DFT results

formula, symmetry, system, functional, remark, surface energy [J/m²]
CuIr2Sr2Si3, Amm2, "(010)-oriented surface, 4.2-Å-thick slab", HSE, doubtful: it includes the strain energy of another functional's geometry, 1.31